Calculations on a B atom (in C6H19BHfN3O2; bonded to 2 O, and to O of the surface) of the adsorbed product of the step B-O-H* + Hf(NMe2)4 → B-O-Hf(NMe2)3* + HNMe2 (earlier: BCl3 binds at O-H and loses Cl as HCl, then H2O replaces the grafted group's Cl with OH, releasing HCl (twice)) on α-cristobalite SiO2(101) with 4.9 single silanols per nm² (coverage 0.61 per nm²) with r2SCAN ΔSCF on r2SCAN+rVV10 geometries (remark: not checked against measurements; the product may have lower forms; less sure, as electrons probably drifted into a level that the hole pulls down) yield a core-level B 1s binding-energy shift (relative to B bonded to 3 Cl in gaseous BCl3) of -1.69 eV and a final-state (screening) part of the B 1s shift (relative to B bonded to 3 Cl in gaseous BCl3) of -0.06 eV. Calculations on a B atom (in BCl2H5HfN3; bonded to 2 N and 2 Cl) of the adsorbed product of the step Hf-N-H* + BCl3 → Hf-N-BCl2* + HCl (earlier: HfCl4 binds at N-H and loses Cl as HCl, then NH3 replaces the grafted group's Cl with NH2, releasing HCl (three times)) on β-Si3N4 (0001) facet functionalized with NH2 at 6.0/nm² and NH at 6.0/nm² (coverage 0.67 per nm²) with r2SCAN ΔSCF on r2SCAN+rVV10 geometries (remark: not checked against measurements; the product may have lower forms) yield a core-level B 1s binding-energy shift (relative to B bonded to 3 Cl in gaseous BCl3) of -5.05 eV, an initial-state part of the B 1s shift (relative to B bonded to 3 Cl in gaseous BCl3) of -3.82 eV and a final-state (screening) part of the B 1s shift (relative to B bonded to 3 Cl in gaseous BCl3) of -1.23 eV. Calculations on a C-for-N substitution (CN) in boron nitride (BN) (F-43m) (charge -1, atom: B with 1 C at 1.55 Å and 3 N at 1.59 Å, 1.6 Å from the defect) with HSE06 ΔSCF on r2SCAN geometries (remark: such values missed their lab check, which had only other elements) yield a core-level B 1s binding-energy shift (relative to the perfect crystal) of -2.03 eV. Calculations on B on C's site next to interstitial O in 4H-SiC (P63mc) (4H polytype, charge -1, on the C site with 4 Si at 1.89 Å, atom: B with 1 O at 1.43 Å and 3 Si at 1.89 to 1.90 Å, part of the defect) with PBEsol ΔSCF on r2SCAN geometries (remark: such values missed their lab check, which had only other elements) yield a core-level B 1s binding-energy shift (relative to B on Si's site at charge -1) of -2.82 eV.